With PET-OMAD-S (machine-learned potential), we obtain for Cd$_3$SnSe$_2$Te$_2$ [#12] an atomic volume of 25.6 Å3/atom.
With DFT-PBEsol, we obtain for AlGa$_2$InSb$_4$ [#8] a mean Sb-site bond distance (CN = 4) of 2.698 Å.
Calculations on ZnCdSSe [#156] (-2.25% biaxial strain in the (0001) plane) with Stillinger-Weber (force field) yield an atomic volume of 22.9 Å3/atom.
With PBE0@PBE, we obtain for ordered Sn$_{0.75}$Si$_{0.25}$O$_2$ [#10] a computed VBM–CBM gap of 4.01 eV.
With revTPSS, we obtain for Ca2Br3Cl [Pm] (+2.4% uniaxial strain along [001], other dimensions held) a computed direct band gap of 4.853 eV.
Calculations on MoNbN$_2$ [#164] (+3% uniaxial strain along [0001]) with DFT-PBE yield an atomic volume of 10.6 Å3/atom.
Calculations on vanadium(IV) sulfide (VS$_2$) [#164] with DFT (LDA) yield a density of states within about 0.2 eV of the Fermi energy of 0.692 states/eV per atom and an average Fermi velocity of 3.398 10⁵ m/s.
With SevenNet-l3i5 (machine-learned potential), we obtain for rock-salt ScN [Fm-3m] an E$_f$ of -1.96 eV per atom. In experiments on it, the formation enthalpy is -75 kcal/mol (298 K).
With MACE-MPA-0 (machine-learned potential), we obtain for Sr2HfSnO6 [C2/m] an E$_f$ of -2.98 eV per atom.
With DFT-PBE, we obtain for Al$_3$Zn$_2$Ni$_5$ [#123] an E$_f$ of -0.50 eV per atom.
Calculations on Ni$_2$Co$_3$Si$_{10}$ [#12] with GFN1-xTB (tight binding) yield an atomic volume of 14.0 Å3/atom.
Calculations on RuO2 [P42/mnm] with WC yield a lowest q = 0 optical phonon frequency ν$_{opt}$ (minus sign if imaginary) of 172.8 cm⁻¹.